DFT results

r²SCAN gives amorphous Al2O3 with a Sb3Ta overlayer (remark: a learned potential made the glass) a vacuum work function of the electrode cleaved from the insulator of 4.49 eV and an ideal work of separation with unrelaxed surfaces of 0.208 J m⁻².

r²SCAN predicts that amorphous HfO2 with a Mg overlayer (remark: a learned potential made the glass) has a vacuum work function of the electrode cleaved from the insulator of 3.58 eV.

r²SCAN predicts that Ru3Pt on amorphous Al2O3 (remark: a learned potential made the glass) has a vacuum work function of the electrode cleaved from the insulator of 4.80 eV and an ideal work of separation with unrelaxed surfaces of 1.42 J m⁻².

r²SCAN predicts that amorphous ZrO2 with an Ir overlayer (remark: a learned potential made the glass) has a vacuum work function of the electrode cleaved from the insulator of 5.22 eV and an ideal work of separation with unrelaxed surfaces of 1.94 J m⁻².

r²SCAN predicts that amorphous HfO2 with an Au3Mn overlayer (remark: a learned potential made the glass) has a vacuum work function of the electrode cleaved from the insulator of 4.80 eV and an ideal work of separation with unrelaxed surfaces of 0.762 J m⁻².

r²SCAN gives IrLa on amorphous Al2O3 (remark: a learned potential made the glass) a vacuum work function of the electrode cleaved from the insulator of 2.50 eV and an ideal work of separation with unrelaxed surfaces of 2.22 J m⁻².

r²SCAN gives amorphous HfO2 with an AlY overlayer (remark: a learned potential made the glass) a vacuum work function of the electrode cleaved from the insulator of 2.99 eV and an ideal work of separation with unrelaxed surfaces of 2.86 J m⁻².

r²SCAN gives amorphous HfO2 with an Au3Pt overlayer (remark: a learned potential made the glass) a vacuum work function of the electrode cleaved from the insulator of 5.39 eV and an ideal work of separation with unrelaxed surfaces of 0.667 J m⁻².

r²SCAN gives amorphous HfSiO4 with a RuTa overlayer (remark: a learned potential made the glass) a vacuum work function of the electrode cleaved from the insulator of 4.09 eV and an ideal work of separation with unrelaxed surfaces of 1.86 J m⁻².

r²SCAN gives amorphous ZrO2 with a NbPt overlayer (remark: a learned potential made the glass) a vacuum work function of the electrode cleaved from the insulator of 4.05 eV and an ideal work of separation with unrelaxed surfaces of 3.19 J m⁻².

r²SCAN gives amorphous Al2O3 with a Rh3Al overlayer (remark: a learned potential made the glass) a vacuum work function of the electrode cleaved from the insulator of 4.60 eV and an ideal work of separation with unrelaxed surfaces of 1.60 J m⁻².

r²SCAN predicts that Pt3Tl on amorphous HfO2 (remark: a learned potential made the glass) has a vacuum work function of the electrode cleaved from the insulator of 4.46 eV and an ideal work of separation with unrelaxed surfaces of 0.704 J m⁻².

r²SCAN predicts that amorphous Al2O3 with a Pt3Os overlayer (remark: a learned potential made the glass) has a vacuum work function of the electrode cleaved from the insulator of 5.21 eV and an ideal work of separation with unrelaxed surfaces of 1.37 J m⁻².

r²SCAN gives Ti on amorphous HfO2 (remark: a learned potential made the glass) a vacuum work function of the electrode cleaved from the insulator of 3.60 eV and an ideal work of separation with unrelaxed surfaces of 4.19 J m⁻².

r²SCAN gives La3Pt on amorphous Al2O3 (remark: a learned potential made the glass) a vacuum work function of the electrode cleaved from the insulator of 2.66 eV.

r²SCAN predicts that Pd on amorphous HfO2 (remark: a learned potential made the glass) has a vacuum work function of the electrode cleaved from the insulator of 4.92 eV and an ideal work of separation with unrelaxed surfaces of 1.27 J m⁻².